DFT results

- amorphous InGaZnO_x (In/Ga/Zn molar ratio 4/1/1), O atom (bonded to 2 In and 1 Ga; 4.00 Å from the defect) at an O vacancy holding one H (charge +1; as H on metal; the missing O was bonded to 4 In; nearest metals In at 2.0 Å, In at 2.1 Å, In at 2.2 Å, In at 2.8 Å and In at 3.7 Å): r2SCAN meta-GGA (remark: such values missed their lab check; a learned potential made the glass) C_Q (e²qQ/h) of ¹⁷O 5.30 MHz, electric field gradient asymmetry parameter 0.11
- gas-phase dissociative electron attachment e⁻ + Hmmp → (CH3)2COH⁻ + CH2OMe, parent molecule: 1-methoxy-2-methyl-2-propanol: r²SCAN-D4//ωB97X-D3(BJ) (remark: not checked against measurements) thermochemical threshold at 0 K 3.31 eV
- Zn adatom on porous free-standing graphene lacking one six-atom ring, the 6 dangling-bond edge atoms each capped by one H: rev-vdW-DF2 on r²SCAN+rVV10 geometries (remark: the same calculation in r2SCAN+rVV10 missed its lab check) depth of the deepest binding site below the free-atom energy (positive if bound) 0.15 eV, transition-state energy relative to the isolated atom, for passage through the sheet 1.84 eV, energy relative to an adatom on the pristine sheet at its deepest site -0.02 eV, transition-state energy for passing through the sheet, relative to an adatom on the pristine sheet 1.97 eV
- gaseous SiCl3Br, name: bromotrichlorosilane: r²SCAN-D4//ωB97X-D3(BJ) (remark: this method's mean absolute error is over its lab check's limit) IP_vert 10.71 eV
- α-PbO₂-type polymorph of TiO₂ with 7 substitutional Sn (Ti site) per 8 TiO₂ units, quasi-random site occupation (one cell), zero-stress geometry: GGA-PBEsol (remark: the same calculation in r2SCAN+rVV10 missed its lab check; these methods wrongly put other TiO2 phases below rutile; the α-PbO2-type cell's phonons weren't tested) energy difference ΔE relative to the rutile structure 19.2 meV per formula unit
- α-cristobalite SiO₂ (101) with a trimethylsiloxy grafting density of 2.4 nm⁻² and a surface OH density of 2.4 nm⁻², surface O atom (bonded to H and Si; 3.3 Å below the surface's top heavy atom; one of 4 alike): r²SCAN on r²SCAN+rVV10 geometries (remark: one of several forms of this termination) ground-state Bader charge of O -1.46 e, Q_Bader of O (final state, incl. core-hole charge) -0.98 e, CLS_max − CLS_min for O 1s over like atoms (initial state) 0.09 eV
- noncentrosymmetric orthorhombic Pca2₁ polymorph of ZrO₂, (111)-oriented film at -2% biaxial strain, lowest unconstrained polarization-switching path found for 32 formula units: r²SCAN+rVV10 (remark: not checked against measurements) activation barrier for ferroelectric switching 24.1 meV per formula unit
- Ga adsorbed on free-standing single-layer GaS: rev-vdW-DF2 (remark: not checked against measurements) binding energy of the free neutral atom to the sheet (positive if bound) 0.98 eV
- R3m-structured InGaZnO₄ with 7.7×10²⁰ Ge atoms per cubic centimeter in place of 6.25% of its Ga atoms, non-SOC calculation, crystal with distinct Ga and Zn layers, ordered array of charge-neutral dopants, undoped lattice constants from r2SCAN: TASK on r²SCAN geometries (remark: the same calculation in HSE06 missed its lab check) m*_opt ∥ c (undoped host, rigid bands, same n) 0.414 mₑ, in-plane (⊥ c) electron optical mass for the rigid-band host at equal carrier concentration 0.396 mₑ
- low-density amorphous InGaZnO₄ (5.24 g/cm³), O atom (bonded to 2 In and 2 Zn at 1.99 to 2.19 Å), non-defective cell, melt-quench realization 6: HSE06 on r²SCAN geometries (remark: such values missed their lab check; a learned potential made the glass) C_Q (e²qQ/h) of ¹⁷O -1.56 MHz
- bare Mo(110) versus amorphous SiO2 with 4.1 OH per nm², initial uptake of tricarbonyl(trimethylenemethane)ruthenium after the inhibitor ethanol (100 Pa; a full layer wherever it stays), precursor at 10 Pa: transition-state theory on r²SCAN+rVV10 (no better than guessing on published processes) (remark: this method missed its lab check on sticking probabilities; first steps on ideal surfaces, not a film's selectivity; one patch of a glass that a learned potential made; the limits are for a further step that takes 1 s or no time; the reference surface relaxed to a lower form; the slab has a lower form; this approach missed its lab check on selectivity; uptake on Mo(110) is rough) lower limit of log10 r_uptake(Mo(110)) − log10 r_uptake(SiO₂) at 250 °C 2.2, lower limit of log10 r_uptake(Mo(110)) − log10 r_uptake(SiO₂) at 350 °C 1.7, upper bound of log_10(r_Mo(110)/r_SiO₂), r = uptake rate, at 250 °C 3.7, upper bound of log_10(r_Mo(110)/r_SiO₂), r = uptake rate, at 350 °C 4.9
- bare Cu(111), bis(ethylcyclopentadienyl)ruthenium adsorbed on a full inhibitor layer of pyrrole (bound by pyrrole → C4H4N* + ½ H2; 4.0 per nm²), 1.48 nm² cell: optB88-vdW//r²SCAN+rVV10 (remark: not checked against measurements) molecular E_ads, negative for exothermic adsorption -1.24 eV
- Cu2O(100) with 5.6 bridging OH per nm² (a model of copper's native oxide), reaction O-H* + MoF6 → O-MoF5* + HF, 1.43 nm² cell, gas at 10 Pa: transition-state theory on optB88-vdW//r²SCAN+rVV10 (remark: r2SCAN+rVV10 missed its lab check on sticking probabilities; a spin crossing wasn't calculated; a structure isn't fully relaxed; an electron probably moves on adsorption; the adsorbed molecule is an ion) Arrhenius activation energy at 250 °C, relative to the adsorbed state 0.61 eV, log10 of the forward rate constant from the adsorbed state (s⁻¹) at 250 °C 5.8
- a shorted capacitor of tetragonal (P4mm) PbTiO3 (001) between Pt(001) electrodes, 13 cation planes thick, ending in TiO2, fcc Pt strained to fit the film, abrupt single-domain model, planes counted from the interface that the polarization points away from: r²SCAN+rVV10 (remark: not checked against measurements) plane-resolved DOS at E = E_F in cation plane no. 13 0.25 per eV per cation
- the reaction SiH4* + Cl* → SiH3* + HCl* on Si-terminated tetragonal MoSi2(112): RPBE//rev-vdW-DF2 (remark: not checked against measurements) reaction energy relative to isolated adsorbed species, without coadsorbate interactions 0.65 eV
- an O vacancy with added H near the interface of amorphous SiO2 on amorphous InGaZnO4 (model 2), 0.4 Å into the amorphous SiO2 from interface 1: HSE06 hybrid DFT (remark: one site in one model) M_tot (spin) for charge state -1 0.00 μ_B, shortest bond length of the H atom, to Si, charge state -1 1.465 Å, intrinsic atomic orbital (IAO) partial charge of H in charge state -1 -0.22 e
- TS1 (aqueous Si–O cleavage by OH⁻, Si(OH)₃-OSi(OH)₃ cluster model of SiO₂), 6 further explicit waters, etchant at 1 mol/L, associative path; at this point: Si-O forms: B3LYP-D4/C-PCM length of the Si–O bond to the leaving group 1.622 Å, absolute value of the imaginary frequency 141 cm-1, forming Si–O bond distance 2.227 Å, entering group–reaction centre–leaving group angle 86 deg
- the reaction CH3CCH2* → CH3CCH* + H* on Si-terminated C49-TiSi2(021) (axes a < c < b): optB88-vdW//rev-vdW-DF2 (remark: the same calculation in rev-vdW-DF2 missed its lab check) activation energy from the adsorbed reactant 0.62 eV
- gas-phase reaction SiH3OCH(CH2N(CH3)2)(CH3) → Hdmap + SiH2, Hdmap: 1-dimethylamino-2-propanol: transition-state theory on r²SCAN-D4//PBE0-D3(BJ) with Lindemann falloff (remark: the same calculation in ωB97M-V missed its lab check on main-group rates; the saddle lies below the separated products) log10 of the rate coefficient in s⁻¹ at 300 °C with N₂ as bath gas at 100 Pa -11.4
- shorted ferroelectric capacitor with P4mm KNbO₃(001) meeting the terminal Ni plane of NiAl(001) at both interfaces, 17 cation-containing layers counted from one interface to the other in the polarization direction, KO facing the electrodes, NiAl of CsCl type strained into registry with the film, atomically abrupt, monodomain: r²SCAN+rVV10 (remark: not checked against measurements) average Bader charge of the cations in cation plane 7 0.83 e, average Bader charge of the cations in cation plane 8 2.86 e, average Bader charge of the cations in cation plane 9 0.83 e, average Bader charge of the cations in cation plane 10 2.87 e, average Bader charge of the cations in cation plane 11 0.83 e, average Bader charge of the cations in cation plane 12 2.86 e
- otherwise clean Si(001)-2×1, with one Sb atom in the nearest like top site that isn't bonded to the site, reaction H* + H* → H2(g) (recombinative desorption) at the two atoms of one dimer (Si-H and Si-H), 2.36 nm² cell: HSE06-D3(BJ)//r²SCAN+rVV10 (remark: not checked against measurements) E_rxn to fully separated products 2.10 eV, ΔE_rxn (adsorbed products, before desorption) 2.02 eV, desorption energy of the gaseous product 0.09 eV
- the aqueous cleavage of the Si-N bond of Si(OH)3-N(SiH3)2 (a cluster model of silicon nitride) by F⁻, 3 further explicit waters, etchant at 1 mol/L, associative path: r²SCAN-D4/SMD//B3LYP-D4 (remark: this method missed its lab check; the change with temperature is unreliable; ωB97M-V's Si-N barriers are far below those from measured etch rates) lg(k/s⁻¹) per bond from Eyring theory at 80 °C and c(etchant) = 1 mol/L 0.9
- reaction Al(N(CH3)2)(CH3)2* → Al(CH3)2* + N(CH3)2* on Mo(111): RPBE//rev-vdW-DF2 (remark: this method puts whole depositions too far uphill) reaction energy relative to isolated adsorbed species, without coadsorbate interactions 0.20 eV
- cubic Ag [Fm-3m], freestanding 0.44 nm thick membrane with (110) surface orientation, made, 3-layer slab at 300 K, current in the [1-10] direction: RPBE on rescaled r²SCAN geometries (remark: not checked against measurements) ballistic conductance normalised to width 5.38 G₀/nm, ballistic conductance normalised to cross-sectional area 0.934 ×10¹⁵ S/m², bulk-normalized ballistic conductance per area 1.08, ratio of electrical conductivity to that of the bulk for a common constant relaxation time 1.02
- amorphous In-Ga-Zn oxide (In:Ga:Zn = 2:1:1), O atom (bonded to 1 In, 1 Ga and 2 Zn; 2.26 Å from the defect) at an O vacancy (charge +2; the missing O was bonded to 3 In; nearest metals In at 2.2 Å, In at 2.5 Å, Ga at 2.7 Å, Zn at 2.7 Å and Zn at 2.8 Å): LAK on r²SCAN geometries (remark: such values missed their lab check; a learned potential made the glass; includes a lasting rearrangement of the glass; the sign means little, as η is near 1) C_Q (e²qQ/h) of ¹⁷O 2.81 MHz
- wurtzite GaN with Y on 8.33% of the cation sites, (0001) film at -3% biaxial strain, one quasi-random Ga44Y4N48 cell, lowest unconstrained path found for polarization reversal in 48 formula units: HSE06 on r²SCAN+rVV10 geometries calculated bandgap energy (at the transition state) 3.25 eV
- extra calcium atom in H-free silicon oxycarbide glass containing 9% C, charge state 0, averaged over the lowest-energy site in each cell: DD-PBE0 on r²SCAN geometries (remark: not checked against measurements; the glass is a bond-switching model) insertion energy relative to an isolated Ca atom -3.14 eV
- gas-phase dissociation HfCl2(NMe2)2 → HfCl2(NMe2) + NMe2: r²SCAN-D4//ωB97X-D3(BJ) (remark: not checked against measurements) BDE(0 K) 3.93 eV
- aqueous cleavage of the B-N bond of B(OH)2-NHB(NH2)2 (a cluster model of boron nitride) by water, +3 explicit H2O, pure H2O, associative: ωB97M-V/SMD//B3LYP-D4 (remark: this method missed its lab check) electronic energy ΔE of the product complex referenced to the free reactants -59.4 kJ/mol
- amorphous WO₃ with an OH density of 4.1 nm⁻², as a model of native W oxide, reaction O-H* + MoO2Cl2 → O-MoO2Cl* + HCl at a full inhibitor layer of ethanol (bound by EtOH + OH* → C2H5O* + H2O; 3.4 per nm²), in-plane cell area 1.46 nm²: rev-vdW-DF2//r²SCAN+rVV10 (remark: not checked against measurements; one patch of a glass that a learned potential made) transition-state level, with the zero of energy at the separated reactants 0.46 eV, surface reaction barrier starting from the adsorbed state 1.06 eV, E_TS(inhibited) − E_TS(uninhibited), each at its best site 0.57 eV, ΔE_r for forming the adsorbed products from the non-interacting reactants 0.08 eV, reaction energy from the separated reactants to the separated products 0.38 eV
- OH adsorbed on 4H-SiC(0001), with one H on each top Si atom, coverage 1.02 per nm², intact: r²SCAN+rVV10 (remark: not checked against measurements; a self-trapped state could be lower; the gap nearly closes, so it's sensitive to the cell and method; at best metastable, as a reacted form is lower in r2SCAN+rVV10) adsorption energy (negative if bound) -0.35 eV
- clean ruthenium (0001) surface, reaction MoCl5 → MoCl4* + Cl* at a full inhibitor layer of (dimethylamino)trimethylsilane (bound by SiMe3(NMe2) → SiC5H14N* + ½ H2; 1.9 per nm²), 1.57 nm² periodic slab, gas held at 10 Pa: transition-state theory on r²SCAN+rVV10 (remark: not checked against measurements; the inhibitors move aside, over an unknown barrier; with estimated vibrations) Arrhenius activation energy at 400 °C, relative to the adsorbed state 0.16 eV, log10 of the pre-exponential factor for the reaction from the adsorbed state in s⁻¹ at 400 °C 13.2, log10 of the forward rate constant from the adsorbed state (s⁻¹) at 400 °C 12.0, log10 of the reverse rate constant in s⁻¹ at 400 °C 9.3, log₁₀ of the forward reaction rate per surface site (s⁻¹) at 400 °C, back reaction ignored 4.1